Ta5Pd in Cmmm, no. 65 | TM | volume 17.3 Å³/atom
Ti3W in Pm-3n | HSE06 | density of states within about 0.2 eV of the Fermi level 1.674 states/eV per atom
Nb2RuAg in P4/mmm, on the lattice of Nb2RuNi | PET-OMat-S (machine-learned potential) | lowest optical phonon at the zone centre (negative if imaginary) 162.4 cm⁻¹
HfSiC2 in Pmc21, no. 26, -3.6% biaxial strain parallel to (001) | BLYP | volume 13.1 Å³/atom